DFT results

## N_O defect near the interface between amorphous HfO2 and the amorphous In3GaZn2O8 beneath it, site with 2 Hf, 1 In and 1 Zn neighbors in amorphous HfO2, 0.5 Å away from interface 1
DFT-HSE06 results
remark: one site in one model
net spin magnetic moment in charge state 0: 1 μ_B
shortest interatomic distance from the N atom to a bonded neighbour, Zn, charge state 0: 2.043 Å
intrinsic atomic orbital (IAO) partial charge of N in charge state 0: -0.85 e
Hirshfeld spin population of the most spin-polarized atom, N, charge state 0: 0.63 μ_B

## C_O with added H near the a-Al2O3/a-InGaZnO4 interface, 6.3 Å into the a-InGaZnO4 from interface 2
DFT-HSE06 results
remark: one site in one model
net spin magnetic moment in charge state +5: 0.00 μ_B

## an O vacancy with added H near the interface of SiO2 on GaN(1-100), 0.7 Å into the amorphous SiO2 from interface 1
DFT-HSE06 results
remark: one site in one model
net spin magnetic moment in charge state +1: 0.00 μ_B
shortest interatomic distance from the H atom to a bonded neighbour, Si, charge state +1: 1.573 Å
intrinsic atomic orbital (IAO) partial charge of H in charge state +1: -0.16 e

## interstitial O atom in the vicinity of the a-Al2O3/a-In3GaZn2O8 interface, a-In3GaZn2O8, 6.2 Å from interface 2, neighbours 1 In + 2 O at q = +2, 2 In + 1 Zn at q = -2
DFT-HSE06 results
remark: one site in one model; the defect moves or rebonds away from this site; its depth differs with its charge
net spin magnetic moment in charge state -2: 0.00 μ_B
shortest interatomic distance from the O atom to a bonded neighbour, Zn, charge state -2: 1.967 Å
intrinsic atomic orbital (IAO) partial charge of O in charge state -2: -0.98 e

## zirconium adatom on free-standing monolayer hexagonal BN
DFT-HSE06 results
remark: such sites, shapes and spins missed their lab check
net magnetic moment from spin at q = +2: 2 μ_B
separation between the Zr atom and its closest neighbour, N, for q = +2: 2.35 Å
Zr Bader charge, charge state +2: 1.54 e
net magnetic moment from spin at q = +1: 3 μ_B
separation between the Zr atom and its closest neighbour, N, for q = +1: 2.46 Å
Zr Bader charge, charge state +1: 0.99 e

## interstitial O near the SiO2/Si(110) interface, 3.2 Å into the amorphous SiO2 from interface 1, bonded to 2 Si at charge 0, bonded to 1 H + 1 Si at charge -2
DFT-HSE06 results
remark: one site in one model; its rebonding leaves an atom further out short of a bond; the defect moves or rebonds away from this site
net spin magnetic moment in charge state -2: 0.00 μ_B
shortest interatomic distance from the O atom to a bonded neighbour, H, charge state -2: 1.046 Å
intrinsic atomic orbital (IAO) partial charge of O in charge state -2: -0.89 e

## N dangling bond backed by two Si, with the N replaced by S, near the interface of Si3N4 on polar GaN, a-Si3N4/GaN(000-1) N-face, interface 2, 2.5 Å into the a-Si3N4
DFT-HSE06 results
remark: one site in one model
net spin magnetic moment in charge state +1: 1 μ_B
shortest interatomic distance from the S atom to a bonded neighbour, Si, charge state +1: 2.079 Å
intrinsic atomic orbital (IAO) partial charge of S in charge state +1: -0.30 e
Hirshfeld spin population of the most spin-polarized atom, S, charge state +1: 0.55 μ_B

## single F atom on free-standing nanoporous graphene (one hexagon of six C atoms removed, 6 pore-edge atoms substituted by O), at the saddle point for passage through the sheet
rev-vdW-DF2 on r2SCAN+rVV10 geometries results
remark: an electronic state is unsure; the spin state depends on the k-mesh
total magnetization: 0.57 μ_B

## a Ga dangling bond (backed by two As and one O) with added NH2 near the interface of Al2O3 on cation-terminated In0.5Ga0.5As(001), 0.3 Å into the In0.5Ga0.5As from interface 2, the lower cation-terminated (001) face of In0.5Ga0.5As against Al2O3
DFT-HSE06 results
remark: one site in one model; the passivant also bonds to other atoms
net spin magnetic moment in charge state 0: 0.00 μ_B

## C_i near the Al2O3/4H-SiC(0001) interface, 0.6 Å into the amorphous Al2O3 from interface 2, the C face, (000-1), of 4H-SiC against Al2O3, bonded to 1 C + 1 O at charge +2, bonded to 1 Al + 1 C + 1 O at charge -4
DFT-HSE06 results
remark: one site in one model
net spin magnetic moment in charge state 0: 0.00 μ_B
shortest interatomic distance from the C atom to a bonded neighbour, O, charge state 0: 1.268 Å
intrinsic atomic orbital (IAO) partial charge of C in charge state 0: 0.59 e

## one H atom on free-standing monolayer h-BN with a four-atom hole (one B and its three neighbours), at the saddle point for passage through the sheet
HSE06-D3(BJ) on r2SCAN+rVV10 geometries results
remark: bonds of the sheet break open
total magnetization: 1 μ_B
calculated E_LUMO − E_HOMO at Γ (68 sheet atoms per periodic cell): 1.47 eV

## N on O's site with added H near the interface of amorphous SiO2 on amorphous InGaZnO4 (model 2), 1.8 Å into the a-SiO2 from interface 1
DFT-HSE06 results
remark: one site in one model; the passivant doesn't stay bonded at the defect
net spin magnetic moment in charge state +4: 0.00 μ_B

## interstitial N inside the layer in free-standing monolayer InSe
DFT-HSE06 results
remark: such sites, shapes and spins missed their lab check
net magnetic moment from spin at q = -1: 0.0 μ_B
separation between the N atom and its closest neighbour, In, for q = -1: 2.08 Å
N Bader charge, charge state -1: -1.52 e

## near-interface oxygen vacancy in a-HfO2/a-Al2O3, site in the amorphous HfO2 film, 4.1 Å off interface 1, CN = 3 (Hf)
DFT-HSE06 results
remark: one site in one model
net spin magnetic moment in charge state +1: 1 μ_B
shortest Hf-Hf distance across the vacancy in charge state +1: 3.80 Å
Hirshfeld spin population of the most spin-polarized atom, Hf, charge state +1: 0.27 μ_B

## C_O with added H near the a-HfO2/a-InGa3Zn2O8 interface, 0.1 Å into the a-HfO2 from interface 1
DFT-HSE06 results
remark: one site in one model
net spin magnetic moment in charge state 0: 1 μ_B
Hirshfeld spin population of the most spin-polarized atom, C, charge state 0: 0.63 μ_B

## V_S–F pair near the amorphous Al2O3/1L MoS2 heterointerface, d = 1.5 Å from interface 1 into ML MoS2
HSE06+D3(BJ) results
remark: one site in one model
net spin magnetic moment in charge state +1: 0.00 μ_B
shortest interatomic distance from the F atom to a bonded neighbour, Mo, charge state +1: 2.191 Å
intrinsic atomic orbital (IAO) partial charge of F in charge state +1: -0.49 e